## BeZnSeTe in P3m1, +0.75% biaxial strain in the (0001) plane
PET-MAD-S 1.6 (machine-learned potential) results
energy relative to the unstrained cell: 1.066 meV/atom
mean in-plane stress, positive in tension: 0.976 GPa

## zincblende BN, (110) plane strained biaxially by -2%
PET-MAD-S 1.6 (machine-learned potential) results
energy relative to the unstrained cell: 14.91 meV/atom
mean in-plane stress, positive in tension: -21.04 GPa

## NiSi3P4 in I-42m, -1.5% biaxial strain in the (001) plane
DFT (PBEsol) results
energy relative to the unstrained cell: 4.398 meV/atom
mean in-plane stress, positive in tension: -2.728 GPa

## MgO in No. 225, (111) plane strained biaxially by -1%
DFT (PBE) results
energy relative to the unstrained cell: 2.293 meV/atom
mean in-plane stress, positive in tension: -3.878 GPa

## half-Heusler ScNiSb in No. 216, +1% biaxial strain in (111), no Poisson relaxation
PET-OMat-S (machine-learned potential) results
energy relative to the unstrained cell: 2.761 meV/atom
mean in-plane stress, positive in tension: 2.196 GPa

## wurtzite ZnS in No. 186, -3% biaxial strain in (0001), no Poisson relaxation
CHGNet 0.3.0 (machine-learned potential) results
energy relative to the unstrained cell: 21.17 meV/atom
mean in-plane stress, positive in tension: -5.988 GPa

## hexagonal diamond Si in P63/mmc, +0.8% uniaxial strain along [11-20]
modified Tersoff (force field) results
energy relative to the unstrained cell: 0.665 meV/atom
uniaxial stress, positive in tension: 1.333 GPa

## 2H-SiC in No. 186, (0001) plane strained biaxially by +1.5%
EDIP (force field) results
energy relative to the unstrained cell: 7.193 meV/atom
mean in-plane stress, positive in tension: 7.303 GPa

## NiSi2 in Fm-3m, -1.5% uniaxial strain along [001]
PET-OMat-S (machine-learned potential) results
energy relative to the unstrained cell: 0.772 meV/atom
uniaxial stress, positive in tension: -1.251 GPa

## C in No. 227, (001) plane strained biaxially by -1.6%
AIREBO (force field) results
energy relative to the unstrained cell: 11.29 meV/atom
mean in-plane stress, positive in tension: -20.66 GPa

## O3-NaRhO2 in R-3m, +2% biaxial strain in the (11-20) plane
PET-OMat-S (machine-learned potential) results
energy relative to the unstrained cell: 6.019 meV/atom
mean in-plane stress, positive in tension: 4.238 GPa

## SiGe in No. 187, (10-10) plane strained biaxially by -3.6%
WC results
energy relative to the unstrained cell: 34.20 meV/atom
mean in-plane stress, positive in tension: -7.278 GPa

## gamma TiAl, (001) plane strained biaxially by -1.5%
DFT (PBEsol) results
remark: doubtful
energy relative to the unstrained cell: 3.723 meV/atom

## D022 TiAl3, uniaxial strain ε = -2% along [110]
MACE-MPA-0 (machine-learned potential) results
energy relative to the unstrained cell: 6.000 meV/atom
uniaxial stress, positive in tension: -6.378 GPa

## Mg2Si in Fm-3m, +1.6% uniaxial strain along [111], other dimensions held
DFT (PBEsol) results
energy relative to the unstrained cell: 1.853 meV/atom
uniaxial stress, positive in tension: 1.760 GPa

## Li2PdO2 in No. 71, uniaxial strain ε = -2.25% along [010]
DFT (PBE) results
energy relative to the unstrained cell: 2.168 meV/atom
uniaxial stress, positive in tension: -2.884 GPa

## Pt in No. 225, uniaxial strain ε = -0.8% along [110]
PET-OMat-S (machine-learned potential) results
energy relative to the unstrained cell: 0.521 meV/atom
uniaxial stress, positive in tension: -1.358 GPa

## B1 ZrN, (001) plane strained biaxially by -3%
CHGNet 0.3.0 (machine-learned potential) results
energy relative to the unstrained cell: 20.58 meV/atom
mean in-plane stress, positive in tension: -10.55 GPa

## B2AsSb in No. 115, (100) plane strained biaxially by +1%
PET-OMat-S (machine-learned potential) results
energy relative to the unstrained cell: 2.564 meV/atom
mean in-plane stress, positive in tension: 2.553 GPa

## AlB2N2P in No. 156, (0001) plane strained biaxially by -3%
DFT (r2SCAN) results
energy relative to the unstrained cell: 27.91 meV/atom
mean in-plane stress, positive in tension: -16.11 GPa

## cooperite (PtS), (001) plane strained biaxially by -2%
AM05 results
energy relative to the unstrained cell: 7.241 meV/atom
mean in-plane stress, positive in tension: -3.147 GPa

## LiNO3 in No. 167, (0001) plane strained biaxially by +2.4%
DFT (PBEsol) results
energy relative to the unstrained cell: 3.056 meV/atom
mean in-plane stress, positive in tension: 2.674 GPa

## rutile GeO2 in No. 136, (100) plane strained biaxially by +4.5%
optB86b-vdW results
energy relative to the unstrained cell: 42.99 meV/atom
mean in-plane stress, positive in tension: 15.96 GPa

## CaZn2Sb2 in P-3m1, +1% biaxial strain in the (0001) plane
DFT (PBEsol) results
energy relative to the unstrained cell: 1.580 meV/atom
mean in-plane stress, positive in tension: 1.026 GPa